First-principles data

Task: estimate the HSE06//r2SCAN+rVV10 result for HF/anatase-TiO2(101) (coverage 1.7 nm⁻², clean starting surface) (1.16 nm² surface cell).
Answer: shift of the vacuum level from the unmodified surface (against the potential deep in the slab) 0.13 eV

Q: What does LAK with a full core hole on r2SCAN geometries give for an O atom (neighbours Ga at 1.78 Å (which has 3 O), Ga at 1.90 Å (4 O), In at 2.26 Å (5 O); 2.83 Å from the defect) at an O vacancy (charge +2; the missing O was bonded to 1 In, 1 Ga and 2 Zn; nearest metals In at 2.2 Å, Ga at 2.4 Å, Zn at 2.4 Å, Zn at 2.5 Å and In at 3.6 Å) in amorphous InGaZnO4 (cooled at 270 K/ps) (remark: such values missed their lab check; a learned potential made the glass)?
A: The shift of the onset of the O K-edge absorption (relative to the same atom without the defect) is -1.30 eV and the shift of the centroid of the O K-edge absorption (relative to the same atom without the defect) is -0.15 eV.

Task: estimate the r2SCAN-D4//ωB97X-D3(BJ) result for the reaction TaF3(OH)(g) + e⁻ → TaF3(g) + OH⁻(g) (remark: not checked against measurements).
Answer: thermochemical threshold energy at 0 K 3.31 eV

Q: What does one-shot HSE06 on r2SCAN+rVV10 orbitals and geometries give for a free-standing (100) film of 6 cation layers cut from θ (C2/m) Al2O3 (indexed on a 11.8 × 2.9 × 5.6 Å cell, 2×1 cell, with 2 H2O taken up on each face per 33 Å² cell) (remark: this method missed its lab check; sensitive to the arrangement of H; the k-mesh can miss a band edge)?
A: The ionisation energy (from the bulk band edge, mean of both faces) is 6.88 eV.

Task: estimate the HSE06 on r2SCAN+rVV10 geometries result for gadolinium-doped wurtzite GaN (8.33% of cation sites) ((0001) film, equibiaxial strain -2%, one SQS realization (Ga44Gd4N48), lowest unconstrained path found for polarization switching in 48 f.u.) (remark: 4f levels left out).
Answer: computed band gap (at the transition state) 3.1 eV

Q: What does r2SCAN+rVV10//rev-vdW-DF2 give for AlF2* → AlF* + F* on Rh(211) (remark: this method puts whole depositions too far uphill; the slab's lower magnetic state isn't used)?
A: The reaction energy (each species adsorbed separately) is 0.25 eV.

Q: What does r2SCAN+rVV10 give for single-layer HfS2 stacked on polar single-layer CuInP2S6 ((√3×√3)R30° on (1×1), polar layer strained to fit, with HfS2 on its Cu-free face and its dipole pointing away from that face) (remark: not checked against measurements)?
A: The valence band maximum relative to the vacuum above (at K in the supercell's folded zone) is -6.672 eV, the share of the valence band maximum on layer 1 from the bottom is 99 %, the share of the valence band maximum on layer 2 from the bottom is 1 %, the conduction band minimum relative to the vacuum above (at M in the supercell's folded zone) is -5.120 eV, the share of the conduction band minimum on layer 1 from the bottom is 1 % and the share of the conduction band minimum on layer 2 from the bottom is 99 %.

Q: What does r2SCAN on HSE06 geometries give for a Cu(Si) center in sinoite (disilicon dinitride oxide) (charge 0, spin 3/2, about C1 symmetry, nucleus: O with 1 Si at 1.60 Å and 1 Cu at 1.81 Å, 1.81 Å from the atom with the most spin)?
A: The quadrupole coupling eQVzz/h of ¹⁷O is -3.55 MHz and the net spin on the atom (in its Voronoi cell) is 0.224 electrons.

Task: estimate the r2SCAN+rVV10 result for HfCl4 adsorbed on a full inhibitor layer of bis(dimethylamino)dimethylsilane (bound by SiMe2(NMe2)2 + H* → SiC4H12N* + C2H7N; 1.7 per nm²) on amorphous HfO2 surface with an OH density of 6.7 nm⁻² (1.19 nm² supercell) (remark: not checked against measurements; includes a rearrangement of the surface; one patch of a glass that a learned potential made).
Answer: molecular adsorption energy (negative if bound) -2.20 eV

Task: estimate the r²SCAN result for a single H trapped at an O vacancy in amorphous In–Zn–O with an In:Zn cation ratio of 1:3 (average over sites, Fermi energy at the conduction band bottom, with respect to ½O2 and ½H2) (remark: a learned potential made the glass; not checked against measurements).
Answer: formation energy (charge +1) 2.80 eV

Task: estimate the ωB97M-V//ωB97X-D3(BJ) result for the gas-phase dissociative electron attachment e⁻ + Ru(EtCp)Et(CO)2 → Ru(EtCp)(CO)2 + C2H5⁻ (remark: not checked against measurements).
Answer: thermochemical threshold energy at 0 K 2.44 eV

Q: What does PBEsol on r2SCAN geometries give for an additional ruthenium atom in the amorphous Zn2SiO4 matrix (most stable site in each amorphous cell, cell-averaged) (remark: not checked against measurements; a learned potential made the glass; charge or spin leaves the guest in some cells; inside a band)?
A: The transition level above valence band (0/-1) is 2.72 eV.

Q: What does transition-state theory on rev-vdW-DF2//r2SCAN+rVV10 give for the reaction [C7H17NO2Si]H* + HfCl4 → [C7H17NO2Si]HfCl3* + HCl at a full inhibitor layer of (3-aminopropyl)triethoxysilane (bound by APTES + H* → SiC7H18NO2* + C2H6O; 1.4 per nm²), less one molecule per cell, on amorphous SiO2 surface with an OH density of 4.1 nm⁻² (in-plane cell area 1.45 nm², pressure of the gas 10 Pa) (remark: not checked against measurements; no saddle was found; one patch of a glass that a learned potential made; the products lie above the transition state; the slab has a lower form; with estimated vibrations)?
A: The log10 of the net rate per site in s⁻¹, ignoring competing reactions (150 °C) is -14.1, the log10 of the net rate per site in s⁻¹, ignoring competing reactions (250 °C) is -9.0 and the log10 of the net rate per site in s⁻¹, ignoring competing reactions (350 °C) is -6.8.

Task: estimate the ωB97M(2)//PBE0-D3(BJ) result for the gas-phase reaction Ta(NtBu)(NEt2)3 + SiH4 → Ta(NtBu)H(NEt2)2 + SiH3(NEt2) (remark: not checked against measurements).
Answer: reaction enthalpy at 298 K 54.6 kJ/mol

Q: What does r2SCAN + Boltzmann transport give for L1_2-ordered Al3Lu(111) with a single Cl adatom per supercell (surface unit cell of area 120 Å²) (remark: this method missed its lab check on pure metals)?
A: The diffuseness 1 - p of electron scattering (share of drift momentum lost, 0 if specular) is 0.658, the added resistivity times thickness per surface of a thick film is 14.45 μΩ cm nm, the diffuse-scattering cross-section per defect is 2.1 Å² and the rise in resistivity times thickness over the clean surface's, scaled to one defect per nm² is 0.46 μΩ cm nm.

Task: estimate the B2GP-PLYP-D3(BJ)//ωB97X-D3(BJ) result for the gas-phase dissociation SiHMe2 → SiMe2 + H (remark: not checked against measurements).
Answer: bond dissociation energy at 0 K 2.81 eV

Task: estimate the optB88-vdW//rev-vdW-DF2 result for the CH2NH* fragmentation step giving CH2* + NH* on an Ru(0001) slab (remark: the same calculation in rev-vdW-DF2 missed its lab check).
Answer: activation barrier from the adsorbed reactant 1.15 eV and energy of the transition state relative to the gas-phase reactant -0.71 eV

Q: What does r2SCAN on r2SCAN+rVV10 geometries give for an N atom (in C4H11NSi; bonded to 2 C and Si) of the adsorbed product of the step N-SiH2(NEt2)* + H → N-SiH2(NEtCHMe)* + H2 (earlier: SiH2(NEt2)2 binds at N-H and loses NEt2 as HNEt2) on Si3N4(0001) (β phase, NH2: 6.0 nm⁻², NH: 6.0 nm⁻²) (coverage 0.67 × 10¹⁴ cm⁻²) (remark: the product may have lower forms)?
A: The Bader charge of N (ground state) is -1.58 e, the Bader charge of N (with the core hole, counting its charge) is -1.36 e, the local spin moment of N (ground state) is 0.11 μB, the local spin moment of N (with the core hole) is 0.06 μB and the adsorbate's gain of Bader electrons with the core hole (which overstates the charge transfer) is 0.12.

Task: estimate the rev-vdW-DF2 result for adsorbed SiF on the (211) surface of iridium (surface cell area 1.09 nm²).
Answer: work function (11.0 per nm²) 6.32 eV and mean Bader charge per adsorbate (11.0 per nm²) 0.94 e

Q: What does HSE give for the +2 charge state of the peroxide created when holes self-trap in amorphous 3:1:2 In-Ga-Zn oxide (localized within a few Å of an O site at the valence band maximum, originally coordinated by three Zn at 1.86, 1.92 and 1.96 Å) (remark: a learned potential made the glass; not checked against measurements, and a related check on crystals missed; a single hole may be bound too weakly; one site in one model)?
A: The effective correlation energy U is -0.37 eV.

Task: estimate the GGA-PBEsol result for a Fe adatom on Cu(111) (remark: the same calculation in r2SCAN+rVV10 missed its lab check on metal adatoms).
Answer: adsorption energy from the free atom (negative if bound) -3.252 eV

Task: estimate the r2SCAN-D4/SMD//B3LYP-D4 with 12 explicit outer waters result for the reaction [Zn(H2O)6]²⁺ + H2PO4⁻ ⇌ [Zn(H2PO4)(H2O)5]⁺ + H2O in aqueous solution (ligand, in any protonation state: phosphate) (remark: the same calculation in ωB97M-V/SMD missed its lab check; the method's mean absolute error on like measurements is 1.9 log units).
Answer: log10 of the binding constant at 25 °C 0.5

Task: estimate the HSE06 ΔSCF on r2SCAN geometries result for the (Al(Mg) + H(i)) complex in magnesium monoxide (MgO) (charge 0, atom: Al with 6 O at 1.79 to 2.02 Å, part of the defect) (remark: such values missed their lab check, which had only other elements).
Answer: core-level Al 2p binding-energy shift (relative to Al on Mg's site at charge +1) -0.76 eV

Task: estimate the RPBE ΔSCF on r2SCAN+rVV10 geometries result for a surface Mo atom (bonded to H and 10 Mo, and to O of the adsorbate; 0.1 Å above the adsorbate-free surface's top heavy atom) beside reacted H2O (split into OH (on Mo) and H (on Mo)) on pristine Mo(110) (coverage 0.89 × 10¹⁴ cm⁻²) (remark: other products may be lower).
Answer: core-level Mo 3d5/2 binding energy (from the Fermi level, calibrated to one measured line) 227.89 eV and core-level Mo 3d5/2 binding-energy shift (relative to the substrate's own line) -0.01 eV